DFT results

Sn5STe4 in Imm2, biaxial ε∥ = +1.5%, (100) plane | DFT (r2SCAN) | unit-cell parameter a 4.365 Å | b 31.78 Å | c lattice constant 4.666 Å | density 5.828 g/cm^3 | avg. NN distance rNN 2.959 Å | minimum distance from Sn to its nearest neighbors 2.734 Å